Simulation summary

CoNbO$_4$ [#12] by DFT-HSE06 => highest vibration at Γ, without the longitudinal shift, in HSE06 958 cm⁻¹, strength of the strongest infrared line in HSE06 1968 km/mol per formula unit, strength per volume of all the infrared lines in HSE06 99.28 km/mol per Å³, share of the strongest infrared line in the strength of all, in HSE06 28 %, frequency of the strongest infrared line in HSE06 510 cm⁻¹
K2MnF6 [Fm-3m] by DFT-HSE06 => highest vibration at Γ, without the longitudinal shift, in HSE06 633 cm⁻¹, strength of the strongest infrared line in HSE06 1333 km/mol per formula unit, strength per volume of all the infrared lines in HSE06 12.18 km/mol per Å³, share of the strongest infrared line in the strength of all, in HSE06 77 %, frequency of the strongest infrared line in HSE06 633 cm⁻¹
Ca$_2$Ni$_3$O$_8$ [#12] by DFT-HSE06 => highest vibration at Γ, without the longitudinal shift, in HSE06 702 cm⁻¹, strength of the strongest infrared line in HSE06 2362 km/mol per formula unit, strength per volume of all the infrared lines in HSE06 61.51 km/mol per Å³, share of the strongest infrared line in the strength of all, in HSE06 27 %, frequency of the strongest infrared line in HSE06 556 cm⁻¹
AgPbI3 [Cmc21] by HSE06+D3 => highest vibration at Γ, without the longitudinal shift, in HSE06 130 cm⁻¹, scattering efficiency of the strongest Raman line above 50 cm⁻¹ in HSE06 689.9 10⁻⁹ per cm and steradian, share of the strongest Raman line in the spectrum's area, in HSE06 18 %, scattering efficiency of all the Raman lines above 50 cm⁻¹, longitudinal ones aside, in HSE06 3802.0 10⁻⁹ per cm and steradian
Ag$_3$CuS$_2$ [#88] by DFT-HSE06 => highest vibration at Γ, without the longitudinal shift, in HSE06 384 cm⁻¹, scattering efficiency of the strongest Raman line between 150 and 450 cm⁻¹ in HSE06 533.3 10⁻⁹ per cm and steradian, scattering efficiency of all the Raman lines between 150 and 450 cm⁻¹, longitudinal ones aside, in HSE06 1959.3 10⁻⁹ per cm and steradian, share of the strongest Raman line between 150 and 450 cm⁻¹ in the spectrum's area, in HSE06 15 %
RbNiAsO4 [R-3] by DFT-HSE06 => highest vibration at Γ, without the longitudinal shift, in HSE06 893 cm⁻¹, strength of the strongest infrared line in HSE06 1191 km/mol per formula unit, strength per volume of all the infrared lines in HSE06 27.94 km/mol per Å³, share of the strongest infrared line in the strength of all, in HSE06 39 %, frequency of the strongest infrared line in HSE06 758 cm⁻¹
Ba$_2$Cu$_3$O$_5$ [#65] by DFT-HSE06 => highest vibration at Γ, without the longitudinal shift, in HSE06 593 cm⁻¹, strength of the strongest infrared line in HSE06 1552 km/mol per formula unit, strength per volume of all the infrared lines in HSE06 39.82 km/mol per Å³, share of the strongest infrared line in the strength of all, in HSE06 26 %, frequency of the strongest infrared line in HSE06 524 cm⁻¹
AuScS$_2$ [#166] by DFT-HSE06 => highest vibration at Γ, without the longitudinal shift, in HSE06 414 cm⁻¹, scattering efficiency of the strongest Raman line above 50 cm⁻¹ in HSE06 1096.7 10⁻⁹ per cm and steradian, scattering efficiency of all the Raman lines above 50 cm⁻¹, longitudinal ones aside, in HSE06 1108.5 10⁻⁹ per cm and steradian, share of the strongest Raman line in the spectrum's area, in HSE06 99 %, frequency of the strongest Raman line in HSE06 205 cm⁻¹
KRuF$_6$ [#166] by DFT-HSE06 => highest vibration at Γ, without the longitudinal shift, in HSE06 675 cm⁻¹, scattering efficiency of the strongest Raman line above 50 cm⁻¹ in HSE06 90.7 10⁻⁹ per cm and steradian, scattering efficiency of all the Raman lines above 50 cm⁻¹, longitudinal ones aside, in HSE06 211.5 10⁻⁹ per cm and steradian, share of the strongest Raman line in the spectrum's area, in HSE06 43 %
CsBeF$_3$ [#62] by HSE06+D3 => highest vibration at Γ, without the longitudinal shift, in HSE06 934 cm⁻¹, share of the strongest infrared line in the strength of all, in HSE06 31 %, strength of the strongest infrared line in HSE06 507 km/mol per formula unit, strength per volume of all the infrared lines in HSE06 18.19 km/mol per Å³
BaSn3S4 [Pm] by DFT-HSE06 => highest vibration at Γ, without the longitudinal shift, in HSE06 315 cm⁻¹, strength of the strongest infrared line in HSE06 1444 km/mol per formula unit, strength per volume of all the infrared lines in HSE06 20.82 km/mol per Å³, share of the strongest infrared line in the strength of all, in HSE06 32 %, frequency of the strongest infrared line in HSE06 169 cm⁻¹
La3Cu3Bi4 [I-43d] by DFT-HSE06 => highest vibration at Γ, without the longitudinal shift, in HSE06 162 cm⁻¹, strength of the strongest infrared line in HSE06 782 km/mol per formula unit, strength per volume of all the infrared lines in HSE06 4.14 km/mol per Å³, share of the strongest infrared line in the strength of all, in HSE06 74 %, frequency of the strongest infrared line in HSE06 116 cm⁻¹